DFT results

We ran PBEsol on Sn4Se3Te [R-3m] and found that its density is 6.343 g/cm³, its mean distance to the nearest neighbour is 2.999 Å, its lattice constant a is 4.271 Å, its lattice constant c is 41.72 Å and its mean distance from the Sn site to its 6 nearest neighbours is 3.018 Å.
When Cd2In3GaO8 [R-3m] is calculated with HSE06@PBE, the theoretical band gap is 2.48 eV.
When ordered Sn0.25Si0.75 [P-4m2] (+2.25% [110] uniaxial strain) is calculated with r2SCAN, the energy relative to the unstrained cell is 3.787 meV/atom and the uniaxial stress, positive in tension is 2.337 GPa.
We ran optB86b-vdW on ZnHgSiSe2S2 [P-4] and found that its hole mass (harmonic mean over directions) is 0.583 m_e.
We ran PBE on MnKI3 [P63/mmc] and found that its magnetic moment is 0.00 μB/atom.
When rock salt calcium sulphide [Fm-3m] (P = 6 GPa) is calculated with GW (G0W0 from LDA), the theoretical band gap is 3.96 eV. Experimentally, CaS (NaCl type, Fm-3m) at ambient pressure has a band gap of 4.43 eV (single crystal, 2 K, indirect, X conduction band to Gamma valence band).
When CoTiCa2O6 [P4/mmm] is calculated with PBEsol (remark: doubtful), the largest spin moment on one atom is 1.131 μB.
When GeSiN2O [P21] (+0.75% equibiaxial strain in (100)) is calculated with PBE, the electron effective mass is 0.42 m_e.
When VNbC [P3m1] is calculated with r2SCAN, the density of states within about 0.2 eV of the Fermi level is 0.396 states/eV per atom and the mean Fermi velocity is 2.514 10⁵ m/s.
We ran r2SCAN on TaGe [F-43m] and found that its volume is 24.6 Å³/atom.
We ran PBE on VHfO4 [I-4m2] (-3% equibiaxial strain in (001)) and found that its strain normal to the (001) plane is 4.596 %.
We ran PBEsol on Al2CoRu [P4/mmm] and found that its volume is 12.3 Å³/atom.
We ran PBE+D3(BJ) on antimony sulfide (Sb2S3) [R-3m] and found that its density is 4.779 g/cm³, its mean distance to the nearest neighbour is 2.705 Å, its lattice constant a is 3.880 Å, its lattice constant c is 27.16 Å and its mean distance from the S site to its first shell of neighbours is 2.767 Å. Experiment gives Sb2S3 (stibnite, Pnma) a density of 4.6276 g/cm³ (X-ray).
When RuBiO3 [R3c] is calculated with PBE, the formation energy is -0.90 eV/atom.
When MoTa5C6 [Cmmm] is calculated with PBE, the formation energy is -0.54 eV/atom.
We ran PBEsol on ordered Sc0.75In0.25N [R-3m] (P = 10 GPa) and found that its change in volume is -4.334 %.